DFT (PBEsol) run on tetragonal SnFe7 (I4/mmm), -3% strain along [001], no Poisson relaxation finished: DOS within ~0.2 eV of EF = 0.969 states/eV per atom, spin polarization near the Fermi level = -4.27 %, largest local magnetic moment (spin contribution) = 2.416 μ_B, MAE (positive for easy axis) = 0.020 meV/atom, MCA energy density (+ easy axis, − easy plane) = 0.279 MJ/m³, orbital magnetic moment μL of the most magnetic species = 0.053 μ_B